rock-salt MgO with 1 Al for Mg and 1 Li for Mg in 16 formula units, lowest arrangement found, stress-free, space group I4/mmm; PBEsol (remark: not checked against measurements); lowest zone-center optical phonon (32-atom cell, no LO-TO splitting): 214 cm-1; highest zone-center optical phonon (32-atom cell, no LO-TO splitting): 619 cm-1